crystal; space group; theory; calculated band gap [eV]
Pd2Au3In3; P-62m; DFT (LDA); 0.00
Au2P2SeS3; P1; HSE06+D3(BJ); 0.61